Simulation summary

[an estimate of Ce³⁺'s light (r2SCAN+U ΔSCF and a learned potential's force constants)] BaZn(CO3)F2 (P63/m): estimated Stokes shift for trivalent cerium = 0.42 eV, estimated spectral width of each of the two luminescence bands of trivalent cerium at 300 K = 254 meV